## hexagonal P4O10 in R3c
r²SCANh results
computed minimum direct band gap: 7.81 eV